opening of the adsorbed cyclo[CCCHCHCH] ring into CHCHCHCC* on Al-terminated Ni₂Al₃(101̄1) was studied in harmonic transition-state theory on RPBE//rev-vdW-DF2, where its log10 of the forward rate coefficient in s⁻¹ at 200 °C equals -8.4, its log10 of the forward rate coefficient in s⁻¹ at 300 °C equals -4.6, its log10 of the forward rate coefficient in s⁻¹ at 400 °C equals -1.9 and its log10(k_rev/s⁻¹) at 300 °C equals 0.6.